Calculated properties

* MgO (space group Fm-3m, #225), cadmium incorporated on the magnesium sublattice, charge-neutral: PBEsol direction-independent on-site spring constant k of cadmium 14.8 eV/Å²